tetragonal Tl2NiCl5 (thallium nickel chloride) in P4/mmm, tetragonal / r2SCAN+U+rVV10 / ΔE to next VB (same spin): 0.00 eV
tetragonal Y2GeSe in I41/amd, tetragonal / r2SCAN+rVV10 / E_f: -1.66 eV per atom
trigonal Cs3RbMn2Br9 (cesium rubidium manganese bromide) in P-3m1, trigonal / r2SCAN+U+rVV10 / E_f: -1.59 eV per atom
CaPdSb2 in Cmcm / r2SCAN+rVV10 / resistivity–mean free path product along the worst axis: 44.8 ×10⁻¹⁶ Ω m²
tetragonal TaBa2Se2S2 in I4/mmm, tetragonal / r2SCAN+rVV10 / nearest-neighbour bond length d(Ta–S): 2.40 Å / nearest-neighbour bond length d(Ta–Se): 2.68 Å / nearest-neighbour bond length d(Ba–Se): 3.23 Å
orthorhombic intermetallic LaMg4Ni2 in Cmmm, orthorhombic / r2SCAN / ε1 at 633 nm: -12 / Im(ε) at 633 nm: 19
SrMgPd2Ga2 in P-3m1 / r2SCAN / imaginary part of the interband dielectric function at 3 eV: 5.6 / imaginary part of the interband dielectric function at 5 eV: 4.9
monoclinic Ca4Pd4Ge3 (calcium palladium germanide) in C2/c, monoclinic / r2SCAN / resistivity–mean free path product along the worst axis: 37.9 ×10⁻¹⁶ Ω m²
Nb12MoIn3 in Pmmm / r2SCAN / EFG Vzz (Mo): -1.23 ×10²¹ V/m² / (Vxx − Vyy)/Vzz at the Mo site: 0.19 / abs(CQ) for Mo: 0.654 MHz / highest Mo NQR frequency: 0.195 MHz
YInTe2 in P3m1 / r2SCAN+rVV10 / avg. Bader vol. (Y): 16.6 Å³ / avg. Bader vol. (In): 38.0 Å³ / avg. Bader vol. (Te): 46.9 Å³
orthorhombic intermetallic Hf4V3Mn5 in Amm2, orthorhombic / r2SCAN / K0: 110 GPa
orthorhombic Na2MgS2 (sodium magnesium sulfide) in Ibam, orthorhombic / r2SCAN / nearest-neighbour bond length d(Mg–S): 2.44 Å / nearest-neighbour bond length d(Na–S): 2.75 Å
C18H14ClN3 in P-1 / r2SCAN+rVV10 / electron effective mass mn* (density of states): 12 m0 / effective density of states in the conduction band at room temperature: 1.1e+21 per cm³ / energy separation to the next conduction band: 0.01 eV / hole effective mass mp*: 3.8 m0 / DOS effective mass m*_DOS (holes): 4.0 m0 / 300 K effective density of valence-band states NV: 2e+20 per cm³
rhombohedral intermetallic ScAu4ZnAl2 in R-3m, rhombohedral / r2SCAN / nearest-neighbour bond length d(Au–Al): 2.64 Å / nearest-neighbour bond length d(Au–Zn): 2.68 Å / nearest-neighbour bond length d(Sc–Au): 2.88 Å
PrSi in Pnma / r2SCAN / imaginary part of the interband dielectric function at 3 eV: 14 / imaginary part of the interband dielectric function at 5 eV: 11
tetragonal intermetallic ZrNbAl6 in P4/mmm, tetragonal / r2SCAN / PDOS(EF) of zirconium 4d orbitals per eV per atom of Zr: 0.55 / PDOS(EF) of niobium 4d orbitals per eV per atom of Nb: 0.65 / PDOS(EF) of aluminum 3p orbitals per eV per atom of Al: 0.076